Calculated properties

Crystal; Case; Functional; Near-Fermi-level density of states (DOS, window half-width ≈ 0.2 eV) [states/eV per atom]
A15 Mo3Ge; keeping the Mo3Si lattice; DFT-PBEsol; 0.513